According to r2SCAN, SrCoNiSi₂ in I4̄m2, No. 119 has a ⟨V_Bader⟩(Sr) of 17.1 Å^3, a ⟨V_Bader⟩(Co) of 14.9 Å^3, a ⟨V_Bader⟩(Ni) of 15.0 Å^3 and a ⟨V_Bader⟩(Si) of 18.3 Å^3.
At the r2SCAN level, V₅RhPt₄ in P4/mmm, No. 123 shows an E_form of -0.59 eV/atom.
According to r2SCAN+U+rVV10, Cs₂TlMn₂Cl₇ in I4/mmm, No. 139 has a calculated band gap of 4.70 eV.
At the r2SCAN level, Ca₃Ir(CN)₃ in P6₃/m, No. 176 shows a ⟨q_Bader⟩(Ca) of 1.54 e, a ⟨q_Bader⟩(Ir) of -0.36 e, a ⟨q_Bader⟩(C) of 0.23 e and a ⟨q_Bader⟩(N) of -1.65 e.
According to r2SCAN+rVV10, K2TeSe3 in P21/c has a B0 of 13 GPa.
According to r2SCAN, Fe₅Al₃ in Im3̄m, No. 229 has a dip position in the reflection spectrum of 440 nm and a reflectivity at the bottom of the spectral dip of 43 %.
At the r2SCAN level, ScCrFe in C2/m shows a ⟨V_Bader⟩(Sc) of 11.7 Å^3, a ⟨V_Bader⟩(Cr) of 17.0 Å^3 and a ⟨V_Bader⟩(Fe) of 18.8 Å^3.
According to r2SCAN, LaZn₃Ga₄ in P4/mmm, No. 123 has a ⟨q_Bader⟩(La) of 1.48 e, a ⟨q_Bader⟩(Zn) of -0.30 e and a ⟨q_Bader⟩(Ga) of -0.14 e.
At the r2SCAN level, Ta₂Fe₃Ge in P6₃/mmc, No. 194 shows a real part ε1 of the complex permittivity for 633 nm light of 0.93 and an absorptive part ε2 of the complex permittivity for 633 nm light of 22.
According to r2SCAN+rVV10, KCuTiTeSe₂ in Cmcm, No. 63 has an electronic density of states N(EF) with SO coupling of 0.13 per eV per atom.
At the HSE06 level, LaGd3O4Br4 in Amm2 shows a calculated band gap of 5.55 eV.
According to r2SCAN, RhGaSn in F-43m has an Im ε_inter at ħω = 0.5 eV of 26, an Im ε_inter at ħω = 0.75 eV of 20, an Im ε_inter at ħω = 1 eV of 10, an Im ε_inter at ħω = 1.25 eV of 6.2, an Im ε_inter at ħω = 1.5 eV of 5.4 and an Im ε_inter at ħω = 2 eV of 6.6.
According to r2SCAN, LiGd₂RuO₆ in P2₁/c, No. 14 has a hole effective mass along [010] of 3.0 mₑ, a mh* (23° from a*) of 4.0 mₑ and an effective mass of holes at an angle of 3° to [101̄] of 43 mₑ.
At the r2SCAN level, CoIr₂ in C2/m, No. 12 shows a net spin moment of 0.00 μ_B/atom.
According to r2SCAN+rVV10, NaTlB₂Br₈ in R3̄, No. 148 has a minimum boron–bromine bond distance d_min of 2.01 Å, a minimum sodium–bromine bond distance d_min of 2.98 Å and a minimum thallium–bromine bond distance d_min of 3.55 Å.
According to r2SCAN, La₂Pt₄Ga₃As in P4̄m2, No. 115 has a minimum platinum–gallium bond distance d_min of 2.50 Å, a minimum platinum–arsenic bond distance d_min of 2.54 Å and a minimum lanthanum–gallium bond distance d_min of 3.31 Å.